crystal  space group  system  method  remark  result
adsorbate-free monoclinic ZrO2(001) surface  -  ordered monolayer of the carboxylic acid C13H26O2 (R-COOH → RCOO* + H*, R = dodecyl, H* on a surface anion), 3.73 × 10¹⁴ molecules/cm², 1 per cell  rev-vdW-DF2  this kind of calculation missed its lab check; such tilts were far too large; includes a rearrangement of the surface  tail tilt angle θ from the surface normal 50 deg
TiSi2  Cmcm  B trapped at a vacancy of Ti, B next to 3 Si and 3 Ti, host Si displaced off the lattice sites, including the vacancy's formation, B taken from α-rhombohedral B, removed Ti referred to the pure element  r²SCAN+rVV10 on rescaled r²SCAN geometries  not checked against measurements  heat of solution without zero-point correction 4.48 eV
Si-Si scission by HF(aq) (Si model cluster: Si(SiH3)(OH)2-SiH3)  -  4 extra explicit H2O, [etchant] = 1 M, associative alternative to the lowest pathway found  r²SCAN-D4/SMD//B3LYP-D4  this method missed its lab check  free energy of activation ΔG_act (25 °C, max. rise from reactants or any prior minimum) 67.4 kJ/mol
BN  F-43m  recoiling B atom, bonded to 4 N, 184-atom cell at 0 K, kicked about 3° off [-1-1-1], 68° from pointing at a bonded neighbour, on a line that passes 0.2 Å from the N atom 4.7 Å ahead  r²SCAN molecular dynamics  -  maximum PKA displacement at a recoil energy of 61.6 eV 3.94 Å
bare Si(111), with adatoms and rest atoms (2×2)  -  one impact of a neutral 50 eV Ar atom, incident along the normal, on a line that passes 1.28 Å from Si 1.3 Å below the top and 1.35 Å from Si 1.8 Å below the top, slab at 0 K  PBEsol on r²SCAN geometries  not checked against measurements; not converged with the k-mesh; one trajectory, not a mean  post-impact energy change, relaxed slab holding the Ar plus departed species at rest, referenced to the pristine slab plus free projectile 10.80 eV
the gas-phase oxidative addition Ni(PF3)3 + CH3CH2I → Ni(C2H5)I(PF3)3  -  -  PBE0-D3(BJ)//ωB97X-D3(BJ)  the same calculation in ωB97M-V missed its lab check on activation energies; backside and radical paths weren't searched  Δ‡H at 298 K (singlet PES, referenced to separated reactants) 47.3 kJ/mol
non-crystalline In2O3  -  In atom (bonded to 6 O; 2.75 Å from the defect) at interstitial H (charge +1; as a hydroxyl; nearest metals In at 2.4 Å, In at 2.7 Å, In at 2.8 Å, In at 2.9 Å and In at 3.7 Å)  HSE06 on r²SCAN geometries  such values missed their lab check, which had only other elements; a learned potential made the glass  ¹¹⁵In NMR quadrupolar coupling parameter C_Q 188 MHz
individual Re atom on a free-standing 1H-WSe2 membrane with a defect cut from its upper face by removing one W and three Se atoms bonded to it  -  where the adatom comes to rest after approaching the upper face  r²SCAN+rVV10  -  net Bader charge of Re 0.26 e; atomic moment of rhenium by Hirshfeld analysis 0.79 Bohr magnetons; total spin moment M_tot 1 Bohr magnetons; d_min(Re–Se) 2.44 Å; d_min(Re–W) 2.95 Å
cubic SiC  F-43m  Ga substituting for Si at the Si core of a 30° Shockley partial, Burgers vector 1/6⟨112⟩, line along ⟨110⟩, glide plane (111), core structure: glide set, with its core atoms paired along the line, one defect per 12.3 Å of line  HSE06 on r²SCAN geometries  the same calculation in r2SCAN missed its lab check in Si  Eb to the dislocation (Eb > 0 attractive), EF − E_VBM = 0.77 eV 1.91 eV; Eb to the dislocation (Eb > 0 attractive), EF − E_VBM = 2.23 eV 0.44 eV
clean monoclinic HfO2(-111) slab  -  surface Hf atom (bonded to 6 O, and to O of the adsorbate; 1.1 Å below the adsorbate-free surface's top heavy atom) beside intact adsorbed SiMe3(OMe), at a coverage of 0.76/nm²  r²SCAN+rVV10  -  d_min(Hf–O) 2.08 Å; Hf-O bond length (max) 2.29 Å; Hf–O(ads) bond length 2.34 Å
extra Ag atom in amorphous hydrogenated SiC (SiC:H) containing 42% H  -  mean of per-cell minimum-energy sites  PBEsol on r²SCAN geometries  not checked against measurements; the glass is a bond-switching model  transition level (+1/-1) above Ev 1.15 eV
α-Al2O3  -  pair made of a gallium substitutional on aluminum and a hafnium substitutional on aluminum, charge 0, spin 1/2, about C3 symmetry, nucleus: O with 3 Al at 1.85 to 2.00 Å and 1 Ga at 1.87 Å, 1.87 Å from the atom with the most spin, mean of 3 alike  HSE06 hybrid DFT  this charge is never the stable one  PAW-sphere p spin population of the atom 0.020 electrons